amorphous Si3N4 with 4.3 NH2 and 4.3 NH per nm², isopropanol adsorbed, 1.16 nm² cell | transition-state theory on optB88-vdW//r2SCAN+rVV10 (remark: not checked against measurements; one patch of a glass that a learned potential made; the slab has a lower form) | Arrhenius parameter E<sub>a</sub> of molecular desorption at 250 °C: 0.85 eV | 150 °C rate constant for desorption as the intact molecule, as log10(k/s⁻¹): 6.8 | 250 °C rate constant for desorption as the intact molecule, as log10(k/s⁻¹): 8.7 | 350 °C rate constant for desorption as the intact molecule, as log10(k/s⁻¹): 10.0 | 450 °C rate constant for desorption as the intact molecule, as log10(k/s⁻¹): 10.9
a-SiO<sub>2</sub> with a surface OH coverage of 4.1 per nm², tetraisopropoxohafnium adsorbed, 1.45 nm² cell | transition-state theory on ωB97M-V//r2SCAN+rVV10 (remark: not checked against measurements; one patch of a glass that a learned potential made; the slab has a lower form) | Arrhenius parameter E<sub>a</sub> of molecular desorption at 250 °C: 1.60 eV | 150 °C rate constant for desorption as the intact molecule, as log10(k/s⁻¹): 2.2 | 250 °C rate constant for desorption as the intact molecule, as log10(k/s⁻¹): 5.8 | 350 °C rate constant for desorption as the intact molecule, as log10(k/s⁻¹): 8.3 | 450 °C rate constant for desorption as the intact molecule, as log10(k/s⁻¹): 10.1
bare Ru(0001), bis(cyclopentadienyl)dimethylhafnium adsorbed, 1.01 nm² cell | transition-state theory on rev-vdW-DF2//r2SCAN+rVV10 (remark: this method missed its lab check on desorption) | Arrhenius parameter E<sub>a</sub> of molecular desorption at 250 °C: 1.60 eV | 150 °C rate constant for desorption as the intact molecule, as log10(k/s⁻¹): -1.2 | 250 °C rate constant for desorption as the intact molecule, as log10(k/s⁻¹): 2.5 | 350 °C rate constant for desorption as the intact molecule, as log10(k/s⁻¹): 4.9 | 450 °C rate constant for desorption as the intact molecule, as log10(k/s⁻¹): 6.7